Computed values

PBEsol ΔSCF on r2SCAN+rVV10 geometries run on Si0.5Ge0.5(100)-(2×1):Cl with one Cl per dimer atom, O atom (in O3Ru; bonded to Ru, and to Si of the surface) of reacted RuO4 (split into O2Ru (on Ge and Si), O (on Ge and Si) and O (on Si)), coverage 0.82 per nm² (remark: its lab check passed, but had no case like this; one random arrangement of the alloy; other products may be lower) finished: binding energy Eb of the oxygen 1s level with respect to the vacuum level of the surface without adsorbates (calibrated to one measured line) = 536.28 eV
r2SCAN+rVV10//rev-vdW-DF2 run on MoSi2(110) surface step CH3CH2CH2CH2(a) → CH3CH2CH2CH(a) + H(a) (tetragonal phase, Mo/Si-terminated) (remark: the same calculation in rev-vdW-DF2 missed its lab check) finished: energy barrier for the surface reaction from the adsorbed initial state = 0.67 eV
PW6B95-D3(BJ)//ωB97X-D3(BJ) run on gas-phase abstraction Zr(N(CH3)2)4 + H → Zr(CH3NCH2)(N(CH3)2)3 + H2 (remark: the same calculation in ωB97M-V missed its lab check on activation energies) finished: doublet TS enthalpy relative to isolated reactants (T = 298 K) = -1.5 kJ/mol
DFT-r2SCAN run on cubic Sc2O3 (Ia-3), N on O's site, charge -1, C1 symmetry, local vibrational mode: the only one (remark: its lab check passed, but had no case like this; may lie within the host's longitudinal optical band) finished: harmonic frequency ω = 739 1/cm, localised-mode wavenumber in the harmonic approximation for ¹⁵N rather than ¹⁴N on the defect's N site = 726 1/cm
PBEsol ΔSCF on r2SCAN+rVV10 geometries run on adsorbate-free Pt(111), C atom (in C2H5Ga; bonded to 3 H and C) of reacted GaEt3 (split into C2H5Ga (on Pt) and 2 × C2H5 (on Pt)), coverage 0.94 per nm² (remark: its lab check passed, but had no case like this; other products may be lower; a charge-transfer final state, so the main line may lie higher) finished: C 1s binding energy (referenced to the Fermi level, calibrated to one measured line) = 284.47 eV
PBEsol ΔSCF on r2SCAN+rVV10 geometries run on adsorbate-free Cu(110), C atom (in C6H5CoO; bonded to H, 2 C and Co; one of 3 alike) of the adsorbed product of the step CoCp(CO)2 → Co(C5H5)(CO)* + CO*, coverage 0.93 per nm² (remark: not checked against measurements; the product may have lower forms) finished: core-level C 1s binding-energy shift (relative to C bonded to H, 2 C and Co in gaseous CoCp(CO)2, after adding the adsorbate-free surface's work function) = -1.83 eV
r2SCAN ΔSCF on r2SCAN+rVV10 geometries run on α-cristobalite SiO2(101) with 4.9 single silanols per nm², C atom (in C4H9AlO; bonded to 2 H and Al) of the adsorbed product of the step O-AlMe(OiPr)* + H → O-Al(OiPr)(CH2)* + H2 (earlier: AlMe2(OiPr) monomer binds at O-H and loses Me as CH4), coverage 0.61 per nm² (remark: not checked against measurements; the product may have lower forms; about the mean of a spin-split line) finished: C 1s photoelectron binding-energy shift ΔEb, taking C bonded to 3 H and Al in gaseous Me2Al(O-i-Pr) as zero = 0.40 eV
rev-vdW-DF2//r2SCAN+rVV10 run on MgF2 (bulk) (P42/mnm), etch reaction MgF2(s) + PEt3(g) → MgF2(PEt3)(g) (remark: only r2SCAN+rVV10 has a lab check's verdict) finished: total reaction energy per atom removed = 2.72 eV
r2SCAN with HSE06 band edges run on hexagonal La2O3, Fe at the La position (FeLa) (remark: a further charge may be stable; this method missed its lab check) finished: highest stable charge q = 3 e
DD-PBE0 on HSE06 geometries run on hafnon (HfSiO4), Mn at the Hf position (MnHf), charge +1, spin 2, about Cs symmetry, nucleus: O with 1 Si at 1.57 Å and 1 Hf at 2.07 Å, 2.74 Å from the atom with the most spin (remark: the ground state is unsure) finished: ¹⁷O A_iso = -5.65 MHz, ¹⁷O anisotropic HFCC A_aniso (A∥ = A_iso + 2A_aniso) = -5.19 MHz, ¹⁷O quadrupole coupling constant = 3.27 MHz, Voronoi spin population of the atom = 0.117 electrons
rev-vdW-DF2 run on bare Ru(0001) substrate, ordered monolayer of the carboxylic acid C12H25NO2 (R-COOH → RCOO* + ½ H2, R = 11-aminoundecyl), 5.29 molecules per nm², 1 per cell (remark: not checked against measurements) finished: reaction energy per molecule relative to the uncoated surface and gas-phase molecules (negative = favorable) = -2.22 eV, area-normalized reaction energy with respect to the uncoated substrate and the vapor (negative values favorable) = -11.7 eV/nm², surface work function prior to functionalisation = 5.35 eV
r2SCAN on r2SCAN+rVV10 geometries run on fluorinated hexagonal (wurtzite) ZnO(10-10) with a surface F density of 11.9 nm⁻², surface O atom (bonded to 3 Zn; 2.7 Å below the adsorbate-free surface's top heavy atom) beside reacted GaMe3 (split into C2H6Ga (on F and O) and CH3 (on Zn)), coverage 0.75 per nm² (remark: the surface is metastable, as it has a lower form; other products may be lower) finished: Bader atomic charge q(O) in the electronic ground state = -1.24 e, q_Bader(O) with the core hole (hole charge included) = -0.77 e